Ga2SbAs (I-42d) / HSE / calculated direct gap Eg^dir: 1.07 eV; vs experiment: GaAs0.5Sb0.5 (alloy, F-43m): band gap 0.81 eV
BN(0001) (P63/mmc)/CuAlS2(110) (I-42d) interface, lattice match 2 / r2SCAN+rVV10 with HSE06 band edges / valence band offset of BN with respect to CuAlS2: -0.112 eV / conduction band offset of BN with respect to CuAlS2: 2.27 eV
Cmcm DyCl3(010) on I-42d CuInSe2(110) / r2SCAN+rVV10 / work of interfacial separation: 0.179 J m⁻² / shortest interatomic distance across the interface: 3.44 Å / interfacial dipole: -0.192 eV
NbPt on ZrO2 / r2SCAN with HSE06 band edges (remark: a learned potential made the glass; doubtful) / Schottky barrier Φp: 3.77 eV